DFT results

An O atom (bonded to 2 Ga and 1 Zn; 3.86 Å from the defect) at an O vacancy holding two H (charge +2; as one H on metal and a hydroxyl; the missing O was bonded to 2 Ga and 1 Zn; nearest metals Ga at 1.8 Å, Zn at 2.0 Å, Ga at 2.7 Å, Zn at 3.1 Å and Zn at 3.6 Å) in amorphous InGaZnO4 of low density (5.24 g/cm³) was studied in LAK on r2SCAN geometries (remark: such values missed their lab check; a learned potential made the glass), where its ¹⁷O QCC (C_Q) equals 4.86 MHz.
Within DFT-r2SCAN, an O atom (bonded to 1 In and 2 Ga at 1.83 to 2.06 Å) in amorphous oxide with a metal composition of In:Ga:Zn = 2:2:1 (defect-free, melt-quenched sample 2) (remark: such values missed their lab check; a learned potential made the glass) is found to have a ¹⁷O QCC (C_Q) of 4.89 MHz and an asymmetry parameter of the nuclear quadrupole interaction of 0.26.